With RPBE//rev-vdW-DF2, we obtain for NH2NH adsorbed on Rh(111) with a precoverage of 9.9 CO nm⁻² (lateral cell area: 1.01 nm²) (remark: the same calculation in rev-vdW-DF2 missed its lab check on clean surfaces) a formation energy with NH3(g) and H2(g) as reference states of 2.02 eV and a coverage-induced change in adsorption energy from the clean surface (positive if weaker) of 0.51 eV.
Calculations on a complex of carbon incorporated on the oxygen sublattice and iron incorporated on the gallium sublattice in monoclinic gallium sesquioxide (charge +3, spin 2, on the Ga site with 6 O at a mean 2.00 Å and the O site with 3 Ga at a mean 1.87 Å, about Cs symmetry, nucleus: Ga with 3 O at 1.82 to 1.91 Å, 2.64 Å from the atom with the most spin, mean of 2 alike) with DD-PBE0 on HSE06 geometries (remark: the isotropic part lacks core polarization) yield a gallium-69 contact hyperfine constant of 2.81 MHz and a ⁶⁹Ga anisotropic hyperfine parameter b (A∥ = a + 2b) of 1.56 MHz.
With optB86b-vdW on r2SCAN geometries, we obtain for Rh in solid solution in elemental tantalum (Im-3m, No. 229) (remark: the same calculation in r2SCAN missed its lab check) an equilibrium E_a for interstitial diffusion, from the ground-state site of 4.31 eV.
Calculations on the aqueous equilibrium [Co(H2O)6]²⁺ + C7H4O3²⁻ ⇌ [Co(C7H4O3)(H2O)4] + 2 H2O (ligand, in any protonation state: salicylate) with ωB97M-V/SMD//B3LYP-D4 with no outer waters (remark: this method missed its lab check; the method's mean absolute error on like measurements is 9.3 log units) yield a log10 K_assoc at T = 25 °C of 19.0 and a ΔG°_rxn(25 °C) of -108.2 kJ/mol.
With r²SCAN, we obtain for interstitial platinum in alpha-aluminum(III) oxide (total magnetic moment 0 μB for q = +4 and 1 μB for q = +3) (remark: the same atoms are lower as another defect; an unsure charge correction; such energies were too low in their lab check) a vertical PL energy, conduction band electron captured by the defect at q = +4 of 4.04 eV and a vertical optical ionization energy, hole to the valence band, initial charge state +4 of 3.11 eV.
With LDA on r2SCAN+rVV10 geometries, we obtain for a polar Pca2_1 Hf0.5Zr0.5O2(001) slab between the Ti faces of two TiN(111) electrodes shorted together (8 cation planes thick, ordered alloy, rock-salt TiN strained to fit the film, single domain, polarization counted from cubic fluorite, with Sn in place of all the outermost cations at its top interface, polarized away from the top interface) (remark: the same calculation in HSE06 missed its lab check; an interface reacted; the film became distorted at an interface) an n-type SBH (polarization away from the interface) of 2.34 eV, a φ_Bn at the interface where P points from the film into the electrode of 0.49 eV, a hole Schottky barrier height with polarization pointing away from the interface of 1.62 eV and a hole barrier height for polarization directed toward the interface of 3.48 eV.
Calculations on a surface S atom (bonded to 2 H; donating 2 H bonds to S; 1.9 Å above the adsorbate-free surface's top heavy atom) beside reacted EtSH (bonded to the surface, from which H2S came loose) on zinc-blende ZnS(110) with 1 H2S per top Zn (⅓ dissociated into SH and H) (coverage = 0.82/nm2) with r2SCAN on r2SCAN+rVV10 geometries (remark: the surface is metastable, as it has a lower form; other products may be lower) yield a ground-state partial charge on S from Bader analysis of -0.08 e and a net Bader charge of the core-ionized sulfur atom, core-hole charge included of -0.07 e.
With HSE, we obtain for palladium incorporated on the hafnium sublattice in baddeleyite-type hafnium(IV) oxide (defect charge +1, electron spin 1/2, point symmetry ~C1) a total spin population on the Hf atoms of -0.02 electrons, a total spin population on the O atoms of 0.97 electrons and a total spin population on the Pd atoms of 0.05 electrons.
Calculations on a complex of silver incorporated on the zinc sublattice and nitrogen incorporated on the oxygen sublattice in B4 zinc monoxide (charge +3, spin 1/2, about Cs symmetry, nucleus: O with 3 Zn at 1.93 to 2.02 Å and 1 Ag at 2.00 Å, 3.11 Å from the atom with the most spin, mean of 2 alike) with r2SCAN on HSE06 geometries yield a C_Q(¹⁷O) of -2.57 MHz and a Voronoi spin population of the atom of -0.022 electrons.
With rev-vdW-DF2, we obtain for the band of the Si-N stretch of NH2 bonded to Si (the higher in wavenumber of 2 such; 2 modes per cell) at the reacting site after the step N-H* + Hf(NMe2)4 → N-Hf(NMe2)3* + HNMe2 on (0001) surface of β-Si3N4 bearing 6.0 NH2 and 6.0 NH per square nanometer (A_cell = 1.5 nm²) (remark: the product may have lower forms) a bond length averaged over the stretching bonds of 1.727 Å.
With r2SCAN ΔSCF on r2SCAN+rVV10 geometries, we obtain for a Si atom (in ClH2Si; bonded to 2 H and Cl, and to As of the surface) of reacted SiH2Cl2 (split into ClH2Si (on As) and Cl (on Ga)) on bare In0.5Ga0.5As(110) surface (coverage = 0.69/nm2) (remark: not checked against measurements; the alloy is an ordered stand-in; other products may be lower) a chemical shift of the silicon 2p3/2 binding energy relative to Si with 2 H and 2 Cl neighbours in SiH2Cl2 vapour of -2.53 eV, an initial-state Si 2p3/2 binding-energy shift vs. Si bound to 2 H and 2 Cl in SiH2Cl2(g) of -0.12 eV and a Si 2p3/2 final-state shift with respect to Si bonded to 2 H and 2 Cl in the free SiH2Cl2 molecule of -2.41 eV.
With r2SCAN+rVV10, we obtain for the reaction O(surface) + H2S(g) → S(surface) + H2O(g) on initially bare tetragonal SrTiO3(001), SrO-ended, after replacing 5.0 O per nm² by S (A = 1.21 nm² per surface cell) (remark: not checked against measurements) an average reaction energy from zero to this coverage of -0.75 eV and an average ΔE of reaction over the coverage range from 2.5 per nm² to the present coverage of -0.38 eV.
Calculations on 1L SiTe (SnS-type) with a neutral 180° domain wall (inter-row starting position, two domain walls per 6 cells) with r2SCAN+rVV10 (remark: not checked against measurements; the wall may be at a saddle, and functionals differ widely) yield a polar displacement ratio u_max/u_0 (peak between walls over uniform layer) of 0.54.
Calculations on *SiFI3 → *SiI3 + *F on Mo5Si3(110) (Si-terminated) with rev-vdW-DF2 (remark: not checked against measurements) yield a ΔE_r (each adsorbed species calculated separately) of -1.17 eV.
Calculations on polar orthorhombic (Pca21) Hf0.5Zr0.5O2 with Be on 3.12% of the cation sites and compensating vacancies on 1.56% of the O sites (clamped to the polar phase's (111) plane at -2% biaxial strain, in its own lowest orientation, one quasi-random Zr16Hf15BeO63 cell) with GGA-PBEsol (remark: not checked against measurements) yield a minimum pseudocubic lattice parameter of 4.997 Å, an intermediate pseudocubic lattice parameter of 5.033 Å and a long-axis lattice parameter of the pseudocubic cell of 5.201 Å.
With r2SCAN ΔSCF on r2SCAN+rVV10 geometries, we obtain for a C atom (in C5H8O2; bonded to 3 H and C; one of 2 alike) of reacted acetylacetone (enol) (turned into C6H11O2 (with CH3 from the slab, on Si)) on α-cristobalite SiO2(101) with OSiMe3 and OH coverages of 2.4 and 2.4 nm⁻² (coverage = 0.61/nm2) (remark: not checked against measurements; one of several forms of this termination; other products may be lower) a C 1s core-level shift relative to C bonded to 3 H and C in gas-phase Hacac, averaged over 2 such atoms of -1.66 eV, an initial-state part of the C 1s shift (relative to C bonded to 3 H and C in gaseous Hacac, a mean over 2 such atoms) of -0.71 eV and a final-state (screening) part of the C 1s shift (relative to C bonded to 3 H and C in gaseous Hacac, a mean over 2 such atoms) of -0.95 eV.
Calculations on one He atom in a-TiSi2O6 (at rest in the lowest-energy site of one cell, centered 2.87 Å from the nearest atom of the pristine glass, shortest contact He–O 3.11 Å) with r2SCAN+rVV10 (remark: a learned potential made the glass; bonds of the glass change; counted from a lower form of the glass) yield a net atomic charge on He (Bader) of -0.01 e, a max. glass-atom displacement of 0.57 Å and a strain energy of the glass network of 0.00 eV.
Calculations on a surface Ru atom (bonded to 9 Ru, and to O of the adsorbate; 0.1 Å above the adsorbate-free surface's top heavy atom; one of 2 alike) beside intact adsorbed 2,2,6,6-tetramethyl-3,5-heptanedione (enol) on clean Ru(0001) (coverage = 0.63/nm2) with r2SCAN+rVV10 yield a d_min(Ru–Ru) of 2.61 Å, a longest Ru–Ru bond of 2.75 Å and a Ru–O(ads) bond length of 2.31 Å.
Calculations on a complex of carbon incorporated on the oxygen sublattice and nitrogen incorporated on the oxygen sublattice in baddeleyite (zirconium(IV) oxide) (q = +3, 3-fold coordinated O site, host O–Zr bond lengths 2.05–2.16 Å) with r²SCAN (remark: such values missed their lab check) yield an initial-state chemical shift of the oxygen 1s binding energy for one atom 2.5 Å from the centre of the defect, referenced to the perfect lattice of 0.95 eV, an initial-state chemical shift of the oxygen 1s binding energy for one atom 2.6 Å from the centre of the defect, referenced to the perfect lattice of 0.58 eV, an initial-state chemical shift of the O 1s binding energy with respect to the defect-free host, averaged over 2 atoms located 2.7 Å from the center of the defect of 0.51 eV, an initial-state chemical shift of the oxygen 1s binding energy for one atom 2.8 Å from the centre of the defect, referenced to the perfect lattice of 1.00 eV, an O 1s binding energy shift from the defect-free crystal in the initial-state approximation, for one atom 3.2 Å from the defect centre (lower value of 2 site types at this distance) of 0.35 eV and an initial-state O 1s core-level binding energy shift relative to the pristine crystal for an atom 3.2 Å from the defect center (higher value of 2 inequivalent site types at that distance) of 0.68 eV.
Calculations on the reaction 1/2 Cl2(g) → Cl(surface) on initially bare Au(100), after adsorbing 8.9 Cl per nm² (1.34 nm² cell) with RPBE//r2SCAN+rVV10 (remark: r2SCAN+rVV10 missed its lab check; a rebuilt layer, which a real surface needn't reach) yield an average reaction energy from zero to this coverage of -0.51 eV and an average ΔE of reaction over the coverage range from 5.9 per nm² to the present coverage of -0.01 eV.
With PBE0-D3(BJ)/SMD//B3LYP-D4, we obtain for H3PO4-induced splitting of ScF2(H2O)-NHSc(OH)2(H2O) (ScN model cluster) at its Sc–N bond under aqueous conditions (1 M etchant, 3 more waters treated explicitly, bond from the metal to the incoming group forms first) (remark: this method missed its lab check; includes the metal's uptake of water; the metal may hold too few waters; forms with a further bridge, which can be much lower, were left out) a G(reactant complex) − G(separated reactants) at 25 °C of -111.9 kJ/mol, a first transition-state free energy referenced to the reactants at infinite separation (scandium–oxygen bond formation, 25 °C) of -99.5 kJ/mol, a relative Gibbs energy ΔG of the intermediate (bond uncleaved, incoming non-water group bound to the metal, 25 °C, separated reactants as zero) of -131.3 kJ/mol, a G_rel of transition state 2 (H transfer and Sc–N bond rupture, 25 °C, zero at the isolated reactants) of -80.3 kJ/mol and a Gibbs energy ΔG of the post-reactive complex relative to the reactants at infinite separation (25 °C) of -182.2 kJ/mol.
Calculations on Ti substituting for Co at the Σ9 (221)[1-10] symmetric tilt grain boundary in fluorite CoSi2 (2.36 solute atoms per nm²) with PBEsol + Landauer transport (remark: the same calculation in r2SCAN missed its lab check on pure metals' clean boundaries; the solute changed the boundary's structure; may not be converged) yield an increase in resistance-area product over the clean boundary of 0.4 fΩ m², a specific resistance of 2.29 fΩ m², a mean reflection coefficient for electrons of 65.3 % and a specific Landauer conductance (per unit area) of 0.2847 ×10¹⁵ S/m².
With TASK on r2SCAN+rVV10 geometries, we obtain for a shorted capacitor of wurtzite Al0.67Sc0.33N (0001) between Mo(110) electrodes (8 cation planes thick, ordered alloy with zigzag chains of the rarer cation, bcc Mo strained to fit the film, single domain, with Ti in place of the metal of the electrode's first plane at its top interface, polarized toward the top interface) (remark: the same calculation in HSE06 missed its lab check; an interface reacted) an n-type SBH (polarization away from the interface) of 1.39 eV, a φ_Bn at the interface where P points from the film into the electrode of 1.14 eV, a hole Schottky barrier height with polarization pointing away from the interface of 2.55 eV and a hole barrier height for polarization directed toward the interface of 2.80 eV.
With RPBE on r2SCAN+rVV10 geometries, we obtain for a short-circuited Ni(111)/HfO2(111)/Ni(111) capacitor with the film in the ferroelectric Pca2_1 phase (single-domain film of 6 cation layers, sharp interfaces, fcc Ni electrodes strained to the film lattice, P relative to cubic fluorite) (remark: not checked against measurements) an E_⊥ in the film (normal to the film plane, negative if opposing P) of 0.3 MV/cm.